Computed values

Formula, Symmetry, Case, Functional, Remark, avg. in-plane stress (+ = tension) [GPa]
TiSnPtS6, R3, +2.4% biaxial strain in the (0001) plane, vdW-DF-C09, -, 2.849
AgAuSn8, C222, +2% biaxial strain in the (100) plane, vdW-DF-cx, -, 1.780
orthorhombic Sb₂Se₃, "Pnma, orthorhombic", -1% isotropic strain within the (010) plane, rVV10, -, -0.485
Sn4SSeTe2, R3m, +2.4% biaxial strain in the (11-20) plane, PET-OMat-S (machine-learned potential), -, 1.133
SiO₂, "P2₁/c, monoclinic", -0.75% isotropic strain within the (100) plane, Vashishta (force field), -, -0.252
BN, "Fmm2, orthorhombic", "ε_biax = +2% in the (010) plane, all other strains zero", rev-vdW-DF2, -, 19.57
WO3, P-421m, "-2.25% biaxial strain in the (100) plane, other dimensions held", DFT-r2SCAN, -, 1.829
O3-NaCoO₂, "R3̄m, rhombohedral", -1% isotropic strain within the (0001) plane, DFT-PBEsol, doubtful, -3.863